Calculated properties

Task: estimate the LC-ωPBE-D3(BJ)/SMD//B3LYP-D4 result for neutral aqueous hydrolysis of Si(CH₂SiH₃)(OH)₂–NHSiH₃ (a cluster mimicking SiCN) at the Si–N bond (3 further explicit waters, in pure water, direct path with no adduct) (remark: this method missed its lab check; the change with temperature is unreliable; ωB97M-V's Si-N barriers are far below those from measured etch rates).
Answer: log10 of the Eyring rate per bond in s⁻¹ (80 °C, in pure water) -2.7 and log10 of the Eyring rate per bond in s⁻¹ (160 °C, in pure water) -1.5

Q: What does harmonic transition-state theory on RPBE//rev-vdW-DF2 give for the reaction CH3OH* → CH3* + OH* on Ir(111) precovered with 1.9 (EtCp) per nm² (1.61 nm² cell) (remark: the reactant is unbound in this method, so this means little)?
A: The log10 of the forward rate constant in s⁻¹ (200 °C) is -12.0, the log10 of the forward rate constant in s⁻¹ (300 °C) is -7.8 and the log10 of the forward rate constant in s⁻¹ (400 °C) is -4.8.